compound & symmetry & system & functional & calculated maximum bandgap in the neighbourhood of the Fermi energy [eV] & calculated energy separation between the highest filled and lowest empty states [eV] \\
\hline
Cd7Se6Te & R3m & neutral Cd interstitial, 42-atom cell & DFT-HSE06 & 0.495 & 0.251 \\